Simulation summary

Sc6Bi2SbS3 (C2/m) by GGA-PBEsol (remark: without LO-TO splitting) => top zone-centre optical mode 314 cm-1